{"compound": "Cs2FeAuF6", "space_group": "Fm-3m", "method": "PBE with spin-orbit coupling, self-consistent", "anisotropy constant K from self-consistent PBE calculations [MJ/m³]": -1.12, "E_MCA per magnetic atom (self-consistent GGA-PBE) [meV]": -1.229}
{"compound": "USbAs", "space_group": "P4/nmm, tetragonal", "method": "PBE with spin-orbit coupling, self-consistent", "anisotropy constant K from self-consistent PBE calculations [MJ/m³]": 25.87, "E_MCA per magnetic atom (self-consistent GGA-PBE) [meV]": 11.864}
{"compound": "cubic double perovskite MnSr2TeO6", "method": "PBE with spin-orbit coupling, self-consistent", "anisotropy constant K from self-consistent PBE calculations [MJ/m³]": -0.22, "E_MCA per magnetic atom (self-consistent GGA-PBE) [meV]": -0.177}